Calculated properties

DFT-r2SCAN predicts that the (100) surface of Tb3Ag3Ga8 (Immm) has a surface energy of 1.15 J/m2. DFT-HSE06 gives DyICl₂ (Cmcm, no. 63) (remark: 4f levels left out) a theoretical least direct gap of 3.57 eV.